DFT results

## 4H-silicon carbide, F incorporated on the C sublattice adjacent to N incorporated on the C sublattice, 4H polytype, charge +1, spin 1/2, on the hexagonal site of C and the quasi-cubic site of C, about C1 symmetry, nucleus: Si with 3 C at 1.87 to 1.99 Å, 3.11 Å from the atom with the most spin
PBEsol on HSE06 geometries results
remark: this charge is never the stable one
net spin on the atom (in its Voronoi cell): 0.071 electrons

## silicon (Si), substitutional Zn dopant adjacent to a single vacancy, charge -1, spin 1/2, about Cs symmetry, nucleus: Si with 4 Si at 2.35 to 2.36 Å, 3.98 Å from the atom with the most spin, mean of 2 alike
PBEsol on HSE06 geometries results
net spin on the atom (in its Voronoi cell): 0.018 electrons

## monoclinic HfO2 in P21/c, interstitial Ru, charge +2, spin 1, about Ci symmetry, nucleus: Hf with 7 O at 2.05 to 2.24 Å and 1 Ru at 2.56 Å, 2.56 Å from the atom with the most spin, mean of 2 alike
PBEsol on HSE06 geometries results
remark: the ground state is unsure
net spin on the atom (in its Voronoi cell): -0.009 electrons